[r2SCAN+rVV10] rocksalt-phase AlN, O on 12.5% of anion sites, compensating cation vacancies on 4.17% of cation sites, stress-free, Al46N42O6 cell (remark: this method missed its lab check): ΔE vs. wurtzite (B4) = 259.1 meV per formula unit
[PBEsol on HSE06+D3(BJ) geometries] amorphous HfO2 on monolayer MoS2, O dangling bond (backed by one Hf) (charge -1; 2.0 Å into the amorphous HfO2 from the interface; nearest its centre are O at 0.0 Å, Hf at 1.9 Å and Hf at 2.1 Å) in a stack (remark: atoms' shifts narrowly missed their lab check; one small model of the interface): initial-state Hf 4f BE shift due to the defect for the atom with the higher of 2 distinct values 3.6 Å from its center = -0.06 eV, S 2p ΔBE due to the defect (initial state, single atom, r = 3.9 Å from the defect centre) = -0.08 eV, Hf 4f ΔBE due to the defect (initial state, single atom, r = 3.9 Å from the defect centre) = -0.13 eV, O 1s ΔBE due to the defect (initial state, single atom, r = 4.0 Å from the defect centre) = -0.20 eV
[HSE06-D3(BJ)//r2SCAN+rVV10] amorphous Si3N4 with 4.3 NH2 and 4.3 NH per nm², etch step (*N)3Si(NH2) + HF(g) → (*N)2SiF(NH2) + *NH (HF breaking the Si-N back bond), at the Si that starts bonded to N at 1.72, N at 1.75, N at 1.77 and N at 1.77 Å, whose 1.77 Å bond breaks, 1.16 nm² cell (remark: not checked against measurements; its edge-sharing tetrahedra may be unusually reactive; one patch of a glass that a learned potential made; one site of one small amorphous model; the surface is metastable, as it has a lower form): E(product) − E(separated reactants) = -1.05 eV
[r2SCAN+rVV10] α-cristobalite SiO2(101) with 4.9 single silanols per nm², reaction O-AlMe2* + N2H4 → O-AlMe(NHNH2)* + CH4 (co-reactant's ligand exchange; following O-H* + AlMe3 → O-AlMe2* + CH4; the grafted Al is bonded to one O and one OH of the surface), 1.63 nm² cell: ΔZPE‡ (transition state minus adsorbed state) = -0.11 eV, ZPE correction to the transition state energy, referenced to the separated reactants = -0.06 eV, zero-point energy correction to the adsorption energy before reaction = 0.04 eV
[binary-encounter-Bethe (BEB) theory on Hartree-Fock orbitals with an ωB97M-V threshold] gaseous TeH(SH), name: hydrido(sulfanyl)tellurium (remark: not checked against measurements): total ionization cross section at an incident electron energy of 10 eV = 0.322 Å², total ionization cross section at an incident electron energy of 12 eV = 1.21 Å², total ionization cross section at an incident electron energy of 15 eV = 2.87 Å², total ionization cross section at an incident electron energy of 20 eV = 5.34 Å², total ionization cross section at an incident electron energy of 30 eV = 8.10 Å², total ionization cross section at an incident electron energy of 50 eV = 9.67 Å²
[r2SCAN] non-crystalline InGaZnO₄, O atom (neighbours Ga at 1.85 Å (which has 4 O), Zn at 1.97 Å (4 O), Zn at 1.98 Å (4 O); 6.16 Å from the defect) at an O vacancy holding one H (charge 0; as H on metal; the missing O was bonded to 3 In and 1 Zn; nearest metals In at 2.1 Å, Zn at 2.3 Å, In at 2.5 Å, In at 2.8 Å and Ga at 3.0 Å) (remark: not checked against measurements; a learned potential made the glass; this form is never the stable one in HSE06): isotropic component of the ¹⁷O hyperfine tensor = -66.9 MHz, ¹⁷O hyperfine tensor eigenvalue closest to zero = -56.1 MHz, intermediate-magnitude principal value of the ¹⁷O hyperfine tensor = -56.5 MHz, largest-magnitude principal component of the oxygen-17 hyperfine interaction = -88.3 MHz
[dielectric-dependent range-separated hybrid r2SCAN] yttrium adatom on free-standing monolayer hexagonal BN (remark: the electrons may not be bound; the conduction band edge is a weakly bound state; such values missed their lab check): (0/-) level's depth below the conduction band minimum = 1.07 eV
[r2SCAN+rVV10] pseudomorphic Pt film on Rh(100) (remark: this method missed its lab check on wetting): per-atom energy of deposited monolayer 1 relative to the unstrained bulk metal (negative if the film wets the substrate) = -0.38 eV, film growth energy per atom for monolayer 2, referenced to the relaxed bulk metal = 0.07 eV, film growth energy per atom for monolayer 3, referenced to the relaxed bulk metal = 0.07 eV, formation energy of the first monolayer per unit area, from the bulk metal and the bare substrate = -0.85 J/m², binding energy per atom of the first monolayer relative to free atoms (positive = bound) = 6.49 eV, burial energy per atom of the first monolayer, below the substrate's top layer = 0.39 eV
[r2SCAN-D4//ωB97X-D3(BJ)] gas-phase dissociative ionization e⁻ + Me2SO → CH3S(O)CH2 + H⁺ + 2 e⁻, parent molecule: dimethyl sulfoxide (remark: not checked against measurements): E_th (thermochemical, 0 K) = 17.69 eV
[r2SCAN+rVV10//rev-vdW-DF2] AlH₂I(ads) on CoAl(110) with Al/Co termination (remark: the same calculation in rev-vdW-DF2 missed its lab check; some starts fell apart, so it may be short-lived; the slab's lower magnetic state isn't used): energy of adsorption (negative = exothermic) = -4.14 eV, E_form (ref. Al(s), HI(g), H₂(g)) = -4.13 eV
[LDA] wurtzite AlN with Mg on 8.33% of the cation sites and Ge on 8.33% of the cation sites, stress-free, one quasi-random Al40Mg4Ge4N48 cell: longitudinal bulk acoustic wave velocity along the c axis, open circuit = 10.31 km/s
[harmonic transition-state theory on optB88-vdW//rev-vdW-DF2] CH₃ transfer from adsorbed Si(CH₃)(OC(CH₃)(CHC(CH₃)(O))) to the Mo(110) surface leaving adsorbed SiOC(CH₃)(CHC(CH₃)(O)) (remark: the same calculation in rev-vdW-DF2 missed its lab check on barriers): log₁₀ of the forward rate constant k_f (s⁻¹) at 200 °C = 0.3, log₁₀ of the forward rate constant k_f (s⁻¹) at 300 °C = 2.5, log₁₀ of the forward rate constant k_f (s⁻¹) at 400 °C = 4.0, base-10 logarithm of the per-site reverse rate constant in s⁻¹ at 300 °C and unit coverages = 5.0